First-principles data

formula	system	functional	remark	result
amorphous HfO2 surface with an OH density of 6.7 nm⁻²	reaction HfCl4 → HfCl3* + Cl* at a full inhibitor layer of bis(dimethylamino)dimethylsilane (bound by SiMe2(NMe2)2 + H* → SiC4H12N* + C2H7N; 1.7 per nm²), 1.19 nm² cell	r2SCAN+rVV10	includes a rearrangement of the surface; one patch of a glass that a learned potential made	Bader charge of the reacting O atom at the transition state -1.31 e; Bader charge of the reacting Cl atom at the transition state -0.75 e
methylated a-SiO2 (SiOCH model) with 2.8 Si-CH3 and 1.4 OH per nm²	reaction O-H* + RuCpEt(CO)2 → O-Ru(C5H5)(CO)2* + C2H6 (RuCpEt(CO)2 = dicarbonyl(cyclopentadienyl)(ethyl)ruthenium) at a full inhibitor layer of (dimethylamino)trimethylsilane (bound by SiMe3(NMe2) + H* → SiC3H9* + C2H7N; 0.7 per nm²), 1.45 nm² cell	r2SCAN+rVV10	an unconfirmed saddle; one patch of a glass that a learned potential made; the slab may have a lower form	Bader charge of the reacting O atom at the transition state -1.54 e; Bader charge of the reacting H atom at the transition state 0.33 e; Bader charge of the reacting Ru atom at the transition state 0.91 e; Bader charge of the reacting C atom at the transition state -0.34 e
bare α-Al2O3(0001) slab	etch step CH2F2(g) → CH2F (on 1 O) + F (on 1 Al) (CH2F2 breaking its C-F bond), 1.37 nm² cell	r2SCAN+rVV10	charges from the smooth valence density	Bader charge of the reacting O atom at the transition state -1.56 e; Bader charge of the reacting Al atom at the transition state 2.49 e; Bader charge of the reacting C atom at the transition state 0.75 e; Bader charge of the reacting F atom at the transition state -0.77 e